Relaxed structures from a DFT study of the etch step (*Si)2(*SiH)SiH + HCl(g) → (*Si)(*SiH)SiHCl + *SiH (HCl breaking the Si-Si back bond; doped with P; P in place of a subsurface Si, two bonds from the site) on Si(100)-(2×1), with one H on each dimer atom

They can include metastable forms, forms that only their symmetry keeps from distorting, and reference structures, such as a clean host or a free molecule. Many lattices were held, and may come from another functional. Learned potentials proposed many of the starting structures, and made any amorphous part.

A slab (1 Cl, 25 H, 1 P and 55 Si atoms, net moment 1 μB), relaxed in r2SCAN+rVV10 with the first 32 atoms held:
82
Lattice="10.8715 0 0 0 10.8715 0 0 0 25" pbc="T T F"
H 0.806 0.806 6.005
H 6.239 0.804 6
H 1.912 1.912 6.005
H 7.35 1.914 6
H 3.524 3.524 6.005
H 8.957 3.522 6
H 4.63 4.63 6.005
H 10.068 4.632 6
H 0.804 6.239 6
H 6.242 6.242 6.005
H 7.348 7.348 6.005
H 1.914 7.35 6
H 3.522 8.957 6
H 8.959 8.959 6.005
H 4.632 10.068 6
H 10.066 10.066 6.005
Si 0 0 6.928
Si 5.436 0 6.928
Si 2.718 2.718 6.928
Si 8.154 2.718 6.928
Si 0 5.436 6.928
Si 5.436 5.436 6.928
Si 2.718 8.154 6.928
Si 8.154 8.154 6.928
Si 4.077 1.359 8.287
Si 9.513 1.359 8.287
Si 1.359 4.077 8.287
Si 6.795 4.077 8.287
Si 4.077 6.795 8.287
Si 9.513 6.795 8.287
Si 1.359 9.513 8.287
Si 6.795 9.513 8.287
Si 8.134 0.018 9.634
Si 5.47 2.695 9.64
Si 10.854 2.737 9.634
Si 8.177 5.401 9.64
Si 2.693 5.473 9.641
Si 0.02 8.134 9.634
Si 5.399 8.177 9.641
Si 2.738 10.851 9.634
Si 1.359 1.356 10.899
Si 4.068 4.071 10.896
Si 6.8 6.802 10.897
Si 9.514 9.512 10.9
Si 6.796 1.348 11.056
Si 9.525 4.077 11.058
Si 1.352 6.801 11.063
Si 4.07 9.518 11.062
P 5.433 5.437 12.147
Si 2.717 2.714 12.21
Si 8.158 8.154 12.212
Si 0.005 10.866 12.215
Si 8.161 2.711 12.422
Si 2.71 8.161 12.445
Si 0.004 5.438 12.456
Si 5.431 10.87 12.453
Si 6.699 4.168 13.595
Si 4.167 6.691 13.617
Si 9.588 1.287 13.692
Si 3.992 1.422 13.685
Si 1.428 3.994 13.685
Si 9.451 6.88 13.689
Si 6.879 9.452 13.682
Si 1.283 9.59 13.721
Si 4.937 3.227 14.834
Si 3.245 4.908 14.847
Si 7.645 5.929 14.833
Si 5.965 7.622 14.819
Si 2.205 0.52 14.916
Si 0.502 2.215 14.904
Si 10.352 8.67 14.918
Si 8.659 10.373 14.904
H 5.421 2.913 16.21
H 2.937 5.351 16.234
H 7.947 5.455 16.215
H 5.533 7.937 16.222
H 2.595 0.185 16.314
H 0.124 2.604 16.295
H 10.683 8.284 16.319
H 8.268 10.75 16.294
H 3.886 8.043 16.929
Cl 2.649 8.144 17.274

A slab (1 Cl, 25 H, 1 P and 55 Si atoms, net moment 1 μB), relaxed in r2SCAN+rVV10 with the first 32 atoms held:
82
Lattice="10.8715 0 0 0 10.8715 0 0 0 25" pbc="T T F"
H 0.806 0.806 6.005
H 6.239 0.804 6
H 1.912 1.912 6.005
H 7.35 1.914 6
H 3.524 3.524 6.005
H 8.957 3.522 6
H 4.63 4.63 6.005
H 10.068 4.632 6
H 0.804 6.239 6
H 6.242 6.242 6.005
H 7.348 7.348 6.005
H 1.914 7.35 6
H 3.522 8.957 6
H 8.959 8.959 6.005
H 4.632 10.068 6
H 10.066 10.066 6.005
Si 0 0 6.928
Si 5.436 0 6.928
Si 2.718 2.718 6.928
Si 8.154 2.718 6.928
Si 0 5.436 6.928
Si 5.436 5.436 6.928
Si 2.718 8.154 6.928
Si 8.154 8.154 6.928
Si 4.077 1.359 8.287
Si 9.513 1.359 8.287
Si 1.359 4.077 8.287
Si 6.795 4.077 8.287
Si 4.077 6.795 8.287
Si 9.513 6.795 8.287
Si 1.359 9.513 8.287
Si 6.795 9.513 8.287
Si 8.127 0.018 9.637
Si 5.469 2.693 9.643
Si 10.85 2.745 9.631
Si 8.167 5.416 9.641
Si 2.715 5.461 9.645
Si 0.018 8.137 9.632
Si 2.747 10.834 9.647
Si 5.41 8.166 9.654
Si 1.37 1.371 10.893
Si 4.14 4.115 10.928
Si 6.757 6.753 10.944
Si 9.498 9.507 10.913
Si 6.788 1.344 11.081
Si 9.513 4.085 11.059
Si 1.365 6.805 11.053
Si 4.073 9.487 11.106
Si 10.824 0.063 12.205
Si 2.752 2.727 12.2
Si 8.148 8.127 12.24
P 5.343 5.533 12.257
Si 8.116 2.761 12.438
Si 0.023 5.45 12.433
Si 2.625 8.197 12.489
Si 5.423 10.854 12.497
Si 6.659 4.25 13.608
Si 3.994 1.438 13.717
Si 9.563 1.366 13.698
Si 1.431 3.992 13.651
Si 9.509 6.886 13.7
Si 6.944 9.481 13.723
Si 1.224 9.674 13.696
Si 3.592 6.984 14.29
H 5.123 7.293 14.481
Si 2.172 0.564 14.926
Si 0.486 2.266 14.893
Si 4.946 3.25 14.87
Si 7.802 5.869 14.913
Si 10.349 8.717 14.931
Si 8.69 10.439 14.913
Si 3.146 4.807 15.002
Si 6.564 7.804 15.264
Cl 2.954 8.064 16.008
H 5.423 2.909 16.242
H 8.222 5.264 16.21
H 2.521 0.211 16.33
H 0.116 2.696 16.273
H 10.712 8.35 16.328
H 8.267 10.806 16.296
H 2.702 4.93 16.42
H 5.998 8.094 16.604

A slab (1 Cl, 25 H, 1 P and 55 Si atoms, net moment 1 μB), relaxed in r2SCAN+rVV10 with the first 32 atoms held:
82
Lattice="10.8715 0 0 0 10.8715 0 0 0 25" pbc="T T F"
H 0.806 0.806 6.005
H 6.239 0.804 6
H 1.912 1.912 6.005
H 7.35 1.914 6
H 3.524 3.524 6.005
H 8.957 3.522 6
H 4.63 4.63 6.005
H 10.068 4.632 6
H 0.804 6.239 6
H 6.242 6.242 6.005
H 7.348 7.348 6.005
H 1.914 7.35 6
H 3.522 8.957 6
H 8.959 8.959 6.005
H 4.632 10.068 6
H 10.066 10.066 6.005
Si 0 0 6.928
Si 5.436 0 6.928
Si 2.718 2.718 6.928
Si 8.154 2.718 6.928
Si 0 5.436 6.928
Si 5.436 5.436 6.928
Si 2.718 8.154 6.928
Si 8.154 8.154 6.928
Si 4.077 1.359 8.287
Si 9.513 1.359 8.287
Si 1.359 4.077 8.287
Si 6.795 4.077 8.287
Si 4.077 6.795 8.287
Si 9.513 6.795 8.287
Si 1.359 9.513 8.287
Si 6.795 9.513 8.287
Si 8.129 0.021 9.641
Si 5.467 2.689 9.644
Si 10.857 2.739 9.645
Si 8.184 5.399 9.646
Si 2.696 5.473 9.645
Si 0.009 8.131 9.624
Si 5.404 8.18 9.643
Si 2.74 10.858 9.64
Si 1.381 1.379 10.93
Si 4.087 4.09 10.916
Si 6.803 6.797 10.908
Si 9.508 9.507 10.904
Si 6.787 1.346 11.083
Si 9.536 4.082 11.087
Si 1.355 6.811 11.055
Si 4.079 9.529 11.07
Si 10.87 0.002 12.216
P 5.408 5.473 12.179
Si 8.165 8.138 12.243
Si 2.744 2.743 12.274
Si 8.133 2.737 12.447
Si 2.721 8.155 12.417
Si 0.049 5.435 12.483
Si 5.429 10.857 12.498
Si 3.676 6.27 13.478
Si 6.678 4.217 13.648
Si 9.546 1.268 13.691
Si 4.015 1.435 13.749
Si 9.492 6.87 13.705
Si 6.887 9.42 13.726
Si 1.3 9.588 13.699
Si 1.42 3.972 13.766
H 4.85 7.125 14.657
Si 2.189 0.51 14.933
Si 0.44 2.166 14.906
Si 4.979 3.228 14.938
Si 7.742 5.907 14.913
Si 10.387 8.671 14.929
Si 8.667 10.355 14.917
Si 6.21 7.705 15.162
Si 3.004 4.507 15.422
H 5.601 2.793 16.225
H 8.142 5.325 16.227
H 2.555 0.129 16.328
H 0.058 2.541 16.298
H 10.754 8.292 16.323
H 8.282 10.743 16.306
H 2.577 3.587 16.548
Cl 2.821 6.26 16.583
H 6.016 8.125 16.576

A slab (1 Cl, 25 H, 1 P and 55 Si atoms, net moment 1 μB), relaxed in r2SCAN+rVV10 with the first 32 atoms held:
82
Lattice="10.8715 0 0 0 10.8715 0 0 0 25" pbc="T T F"
H 0.806 0.806 6.005
H 6.239 0.804 6
H 1.912 1.912 6.005
H 7.35 1.914 6
H 3.524 3.524 6.005
H 8.957 3.522 6
H 4.63 4.63 6.005
H 10.068 4.632 6
H 0.804 6.239 6
H 6.242 6.242 6.005
H 7.348 7.348 6.005
H 1.914 7.35 6
H 3.522 8.957 6
H 8.959 8.959 6.005
H 4.632 10.068 6
H 10.066 10.066 6.005
Si 0 0 6.928
Si 5.436 0 6.928
Si 2.718 2.718 6.928
Si 8.154 2.718 6.928
Si 0 5.436 6.928
Si 5.436 5.436 6.928
Si 2.718 8.154 6.928
Si 8.154 8.154 6.928
Si 4.077 1.359 8.287
Si 9.513 1.359 8.287
Si 1.359 4.077 8.287
Si 6.795 4.077 8.287
Si 4.077 6.795 8.287
Si 9.513 6.795 8.287
Si 1.359 9.513 8.287
Si 6.795 9.513 8.287
Si 8.134 0.017 9.634
Si 5.47 2.693 9.64
Si 10.854 2.74 9.634
Si 8.18 5.401 9.64
Si 2.692 5.471 9.64
Si 0.018 8.132 9.633
Si 5.402 8.178 9.64
Si 2.738 10.854 9.634
Si 1.362 1.364 10.9
Si 4.067 4.068 10.895
Si 6.807 6.804 10.897
Si 9.508 9.505 10.9
Si 6.798 1.348 11.057
Si 9.527 4.079 11.06
Si 1.345 6.794 11.061
Si 4.075 9.522 11.058
P 5.436 5.436 12.133
Si 2.715 2.719 12.224
Si 8.161 8.148 12.227
Si 0.001 10.869 12.199
Si 8.159 2.718 12.422
Si 2.711 8.155 12.425
Si 10.87 5.438 12.471
Si 5.439 10.869 12.455
Si 6.698 4.178 13.591
Si 4.175 6.695 13.592
Si 9.58 1.279 13.683
Si 4.003 1.425 13.688
Si 1.431 4.005 13.707
Si 9.446 6.873 13.717
Si 6.874 9.444 13.692
Si 1.281 9.584 13.689
Si 4.942 3.237 14.836
Si 3.259 4.93 14.847
Si 7.618 5.94 14.848
Si 5.933 7.632 14.838
Si 2.22 0.491 14.9
Si 0.517 2.182 14.879
Si 10.364 8.676 14.916
Si 8.66 10.371 14.907
H 5.43 2.929 16.212
H 2.977 5.416 16.226
H 7.893 5.448 16.227
H 5.441 7.939 16.213
H 2.586 0.124 16.299
H 0.135 2.518 16.295
H 10.747 8.333 16.315
H 8.279 10.759 16.297
H 0.087 4.2 16.855
Cl 0.01 5.458 17.134

A slab (1 Cl, 25 H, 1 P and 55 Si atoms, net moment 1 μB), relaxed in r2SCAN+rVV10 with the first 32 atoms held:
82
Lattice="10.8715 0 0 0 10.8715 0 0 0 25" pbc="T T F"
H 0.806 0.806 6.005
H 6.239 0.804 6
H 1.912 1.912 6.005
H 7.35 1.914 6
H 3.524 3.524 6.005
H 8.957 3.522 6
H 4.63 4.63 6.005
H 10.068 4.632 6
H 0.804 6.239 6
H 6.242 6.242 6.005
H 7.348 7.348 6.005
H 1.914 7.35 6
H 3.522 8.957 6
H 8.959 8.959 6.005
H 4.632 10.068 6
H 10.066 10.066 6.005
Si 0 0 6.928
Si 5.436 0 6.928
Si 2.718 2.718 6.928
Si 8.154 2.718 6.928
Si 0 5.436 6.928
Si 5.436 5.436 6.928
Si 2.718 8.154 6.928
Si 8.154 8.154 6.928
Si 4.077 1.359 8.287
Si 9.513 1.359 8.287
Si 1.359 4.077 8.287
Si 6.795 4.077 8.287
Si 4.077 6.795 8.287
Si 9.513 6.795 8.287
Si 1.359 9.513 8.287
Si 6.795 9.513 8.287
Si 8.134 0.018 9.634
Si 5.471 2.694 9.64
Si 10.854 2.737 9.634
Si 8.178 5.401 9.64
Si 2.693 5.473 9.64
Si 0.019 8.134 9.634
Si 5.399 8.178 9.641
Si 2.738 10.852 9.634
Si 1.36 1.358 10.9
Si 4.068 4.07 10.895
Si 6.801 6.803 10.896
Si 9.513 9.511 10.9
Si 6.796 1.347 11.057
Si 9.525 4.076 11.058
Si 1.351 6.801 11.061
Si 4.072 9.52 11.062
P 5.434 5.437 12.143
Si 2.716 2.718 12.213
Si 8.156 8.154 12.215
Si 0.004 10.867 12.212
Si 8.161 2.711 12.422
Si 2.71 8.162 12.441
Si 5.432 -0.001 12.456
Si 0.004 5.439 12.457
Si 6.699 4.169 13.591
Si 4.167 6.692 13.61
Si 9.588 1.285 13.692
Si 3.993 1.425 13.686
Si 1.427 3.997 13.688
Si 9.451 6.878 13.689
Si 6.879 9.453 13.687
Si 1.284 9.591 13.715
Si 4.937 3.231 14.834
Si 3.245 4.914 14.846
Si 7.643 5.928 14.831
Si 5.962 7.62 14.817
Si 2.205 0.521 14.913
Si 0.502 2.214 14.903
Si 10.357 8.668 14.916
Si 8.662 10.372 14.907
H 5.42 2.924 16.212
H 2.941 5.367 16.231
H 7.937 5.457 16.216
H 5.532 7.926 16.223
H 2.59 0.178 16.31
H 0.125 2.598 16.296
H 10.702 8.283 16.313
H 8.273 10.749 16.298
H 3.913 8.02 17.02
Cl 2.677 8.162 17.354

A slab (1 Cl, 25 H, 1 P and 55 Si atoms, net moment 1 μB), relaxed in r2SCAN+rVV10 with the first 32 atoms held:
82
Lattice="10.8715 0 0 0 10.8715 0 0 0 25" pbc="T T F"
H 0.806 0.806 6.005
H 6.239 0.804 6
H 1.912 1.912 6.005
H 7.35 1.914 6
H 3.524 3.524 6.005
H 8.957 3.522 6
H 4.63 4.63 6.005
H 10.068 4.632 6
H 0.804 6.239 6
H 6.242 6.242 6.005
H 7.348 7.348 6.005
H 1.914 7.35 6
H 3.522 8.957 6
H 8.959 8.959 6.005
H 4.632 10.068 6
H 10.066 10.066 6.005
Si 0 0 6.928
Si 5.436 0 6.928
Si 2.718 2.718 6.928
Si 8.154 2.718 6.928
Si 0 5.436 6.928
Si 5.436 5.436 6.928
Si 2.718 8.154 6.928
Si 8.154 8.154 6.928
Si 4.077 1.359 8.287
Si 9.513 1.359 8.287
Si 1.359 4.077 8.287
Si 6.795 4.077 8.287
Si 4.077 6.795 8.287
Si 9.513 6.795 8.287
Si 1.359 9.513 8.287
Si 6.795 9.513 8.287
Si 8.133 0.022 9.631
Si 5.47 2.703 9.639
Si 10.859 2.733 9.626
Si 8.151 5.413 9.628
Si 2.697 5.474 9.64
Si 0.032 8.132 9.63
Si 5.398 8.175 9.649
Si 2.746 10.834 9.643
Si 1.375 1.359 10.894
Si 4.079 4.087 10.902
Si 6.788 6.803 10.92
Si 9.527 9.518 10.881
Si 9.49 4.069 11.003
Si 6.792 1.355 11.051
Si 1.356 6.795 11.065
Si 4.07 9.492 11.094
Si 2.728 2.731 12.2
P 5.425 5.432 12.198
Si 8.168 8.174 12.193
Si 0.018 10.868 12.199
Si 8.175 2.71 12.408
Si 10.804 5.439 12.377
Si 5.427 0.019 12.451
Si 2.714 8.114 12.502
Si 1.308 3.968 13.565
Si 6.746 4.172 13.61
Si 6.925 9.51 13.647
Si 9.61 1.291 13.677
Si 3.984 1.448 13.691
Si 4.24 6.704 13.732
Si 9.458 6.895 13.662
Si 1.291 9.596 13.71
H 2.21 4.894 14.294
Si 7.67 5.973 14.835
Si 6.041 7.729 14.827
Si 2.201 0.529 14.917
Si 0.498 2.229 14.906
Si 5.092 3.109 14.906
Si 10.37 8.671 14.906
Si 8.69 10.391 14.899
Si 4.075 5.142 15.559
H 5.773 2.583 16.128
H 7.993 5.506 16.215
H 5.584 8.063 16.207
H 2.589 0.164 16.311
H 0.103 2.642 16.283
H 10.731 8.274 16.298
H 8.284 10.766 16.285
H 5.141 5.638 16.479
Cl 2.444 5.199 16.843

A slab (1 Cl, 25 H, 1 P and 55 Si atoms, net moment 1 μB), relaxed in r2SCAN+rVV10 with the first 32 atoms held:
82
Lattice="10.8715 0 0 0 10.8715 0 0 0 25" pbc="T T F"
H 0.806 0.806 6.006
H 6.239 0.804 6
H 1.912 1.912 6.006
H 7.35 1.914 6
H 3.524 3.524 6.006
H 8.957 3.522 6
H 4.63 4.63 6.006
H 10.068 4.632 6
H 0.804 6.239 6
H 6.242 6.242 6.006
H 7.348 7.348 6.006
H 1.914 7.35 6
H 3.522 8.957 6
H 8.959 8.959 6.006
H 4.632 10.068 6
H 10.066 10.066 6.006
Si 0 0 6.928
Si 5.436 0 6.928
Si 2.718 2.718 6.928
Si 8.154 2.718 6.928
Si 0 5.436 6.928
Si 5.436 5.436 6.928
Si 2.718 8.154 6.928
Si 8.154 8.154 6.928
Si 4.077 1.359 8.287
Si 9.513 1.359 8.287
Si 1.359 4.077 8.287
Si 6.795 4.077 8.287
Si 4.077 6.795 8.287
Si 9.513 6.795 8.287
Si 1.359 9.513 8.287
Si 6.795 9.513 8.287
Si 2.724 0.009 9.627
Si 8.132 0.018 9.634
Si 5.461 2.693 9.64
Si 10.855 2.74 9.647
Si 8.202 5.389 9.644
Si 2.691 5.467 9.641
Si 0.02 8.121 9.632
Si 5.404 8.177 9.634
Si 1.365 1.381 10.932
Si 4.054 4.059 10.904
Si 6.821 6.797 10.876
Si 9.509 9.498 10.888
Si 4.075 9.552 11.016
Si 6.789 1.35 11.057
Si 9.543 4.073 11.1
Si 1.344 6.785 11.069
P 5.449 5.438 12.101
Si 8.163 8.137 12.213
Si 10.856 10.863 12.194
Si 2.727 2.729 12.28
Si 8.129 2.717 12.439
Si 2.698 8.217 12.363
Si 5.434 10.855 12.447
Si 0.035 5.428 12.532
Si 4.217 6.805 13.458
Si 6.652 4.185 13.61
Si 9.522 1.23 13.668
Si 3.999 1.382 13.712
Si 9.434 6.862 13.712
Si 6.858 9.413 13.677
Si 1.259 9.574 13.682
Si 1.415 3.931 13.816
H 3.373 5.724 14.034
Si 5.916 7.62 14.849
Si 2.178 0.469 14.91
Si 0.415 2.111 14.898
Si 5.008 3.115 14.926
Si 7.605 5.936 14.855
Si 10.352 8.653 14.917
Si 8.629 10.33 14.908
Si 2.98 4.166 15.603
H 5.709 2.638 16.156
H 7.902 5.452 16.235
H 5.412 7.967 16.205
H 2.551 0.086 16.304
H 0.034 2.474 16.295
H 10.74 8.285 16.31
H 8.246 10.726 16.295
H 2.513 3.197 16.641
Cl 3.035 5.928 16.708
